With HISS, we obtain for a (010)-oriented Cd2MgO3 surface (Cc, no. 9) (15.6 Å slab) a theoretical bandgap of 3.00 eV. With HSE06 hybrid DFT, we obtain for ordered Mg0.2Cd0.2Hg0.6Te (Imm2, no. 44) a theoretical bandgap of 0.78 eV. Calculations on CuAu2Y3Mg3 (P-62m, no. 189) with r2SCAN meta-GGA yield a theoretical bandgap of 0.00 eV. With r²SCAN+SOC, we obtain for the (110) surface of NbAu4Ag (P4/mmm) (6.1 Å film) a theoretical bandgap of 0.00 eV.